Task: estimate the r2SCAN meta-GGA result for Sn2V2Y [#139] (remark: without LO-TO splitting).
Answer: highest-frequency Γ mode without LO–TO splitting 263 1/cm

Task: estimate the HSE06 hybrid DFT result for HfRhCuSi2 [I-4m2].
Answer: DOS within ~0.2 eV of E_F 0.296 states/eV per atom

Task: estimate the DFT (PBEsol) result for Cs2TeS2 [#36].
Answer: mean atomic volume 34 Å³ per atom

Q: What does mBEEF give for MoZrC2 [#160]?
A: The ΔH_f is -0.4 eV atom⁻¹.

Q: What does PET-OMAD-S (machine-learned potential) give for TaNbC2 [Pmmn]?
A: The bulk elastic modulus is 290 GPa.

Task: estimate the r2SCAN meta-GGA result for NiRh2TiB [#123].
Answer: DOS within ~0.2 eV of E_F 0.818 states/eV per atom, spin polarization ratio near the Fermi energy 79.91 %, maximum atom-resolved spin moment 0.714 Bohr magnetons, ħω_p (directional average) 2.924 eV, ω_p (basal plane) 2.976 eV and ω_p ∥ c 2.819 eV

Q: What does HSE06 hybrid DFT give for ZnPb3Se3Te [#160] (on the lattice of Pb3CdSe3Te)?
A: The avg. NN distance r_NN is 2.912 Å and the average distance from the Zn site to its 6 nearest neighbors is 2.880 Å.

Task: estimate the HSE06 hybrid DFT result for Zn2CdHgS3Se [Pm].
Answer: ΔH_f -0.7 eV atom⁻¹

Task: estimate the WC result for MgSiO3 [#155] (remark: doubtful: it includes the strain energy of another functional's geometry).
Answer: ΔH_f -2.7 eV atom⁻¹
When MgSiO3 (enstatite (α1), Pbca) is measured, the formation enthalpy is -3.213 eV/atom (298 K).

Q: What does r2SCAN meta-GGA give for GeSn5C2 [#156]?
A: The ΔH_f is 0.6 eV atom⁻¹.

Q: What does PET-OMat-S+D3(BJ) (machine-learned potential) give for Bi2Ag2RbNa3 [#6]?
A: The mean atomic volume is 29 Å³ per atom.

Task: estimate the HSE06 hybrid DFT result for B2 FeCo [#221] (-3% biaxial strain in the (111) plane, other dimensions held).
Answer: calculated bandgap energy 0.0 eV
Measurements on unstrained FeCo (phase not stated) find a band gap of 0 eV (metallic, no gap).

Q: What does r2SCAN meta-GGA give for CaBr2Cl2 [#2]?
A: The directionally averaged hole effective mass (harmonic mean) is 1.743 m_e, the maximum zone-centre vibrational frequency of the computational cell is 301.4 1/cm and the energy of mixing ΔE_mix (reference states: CaCl4 and CaBr4, both in space group P-1) is -11.81 meV atom⁻¹.

Q: What does HISS give for gamma''-NbNi3 [I4/mmm]?
A: The DOS within ~0.2 eV of E_F is 0.256 states/eV per atom and the average band velocity magnitude at E_F is 6.415 10⁵ m/s.

Task: estimate the rVV10 result for CaClI [#12] (-1.5% uniaxial strain along [001]) (remark: without LO-TO splitting).
Answer: highest-frequency Γ mode without LO–TO splitting 240 1/cm

Q: What does HSEsol give for Ti2CdO5 [#63]?
A: The calculated bandgap energy is 4.8 eV.

Task: estimate the r2SCAN meta-GGA result for In2BAl2Sb5 [#44].
Answer: minimum optical phonon frequency ω_min at the Γ point (imaginary modes negative) 42.60 1/cm

Task: estimate the v2-sregTM result for HfSnSi2O8 [#12] (on the lattice of SnGeSi2O8).
Answer: calculated min. direct gap 3.850 eV

Task: estimate the r2SCAN meta-GGA result for ZnCdMgO3 [#164] (-1% uniaxial strain along [0001]).
Answer: static relative permittivity 17

Q: What does HSE06 hybrid DFT give for Ta2ZrHfGe2 [#107] (-1% uniaxial strain along [110])?
A: The mean atomic volume is 18 Å³ per atom.

Task: estimate the DFT-LDA result for TaAsSe [#57].
Answer: DOS within ~0.4 eV of E_F 0.520 states/eV per atom

Q: What does PET-OMat-S+D3(BJ) (machine-learned potential) give for Ga4Te3Se [#156] (at 4.5 GPa)?
A: The minimum optical phonon frequency ω_min at the Γ point (imaginary modes negative) is 30.97 1/cm.

Q: What does r²SCAN+D3(BJ) give for Sc2ZnO4 [R3m]?
A: The static relative permittivity is 19.

Q: What does MACE-MPA-0 (machine-learned potential) give for Ti2CaO5 [#5]?
A: The mean atomic volume is 12 Å³ per atom.